Calculated properties

When the reaction RuO4 → RuO3* + O* at a full inhibitor layer of benzotriazole (bound by benzotriazole → C6H4N3* + ½ H2; 5.0 per nm²), less one molecule per cell, on clean TiN(100) surface (lateral cell area: 1.78 nm²) is calculated with r2SCAN+rVV10, the d_TS(Ru–O), reacting atoms is 3.93 Å, the d_TS(Ru–Ti), reacting atoms is 3.43 Å and the d_TS(O–Ti), reacting atoms is 1.72 Å.